transition-state theory on r2SCAN+rVV10 predicts that (cyclopentadienyl)tris(dimethylamido)hafnium adsorbed on a full inhibitor layer of aniline (bound by aniline → C6H6N* + ½ H2; 2.7 per nm²) on bare (110) face of tungsten (1.48 nm² slab cell, gas phase at 10 Pa) (remark: not checked against measurements; with estimated vibrations) has a base-10 logarithm of the equilibrium fractional coverage of the intact adsorbate at 250 °C, without reactions of -6.8. transition-state theory on r2SCAN+rVV10 predicts that trihydrido(trimethylamine)aluminium adsorbed on a full inhibitor layer of butanethiol (bound by BuSH → C4H9S* + ½ H2; 5.7 per nm²) on bare Ru(0001) (1.57 nm² cell, gas at 10 Pa) (remark: not checked against measurements; with estimated vibrations) has a base-10 logarithm of the equilibrium fractional coverage of the intact adsorbate at 250 °C, without reactions of -10.0.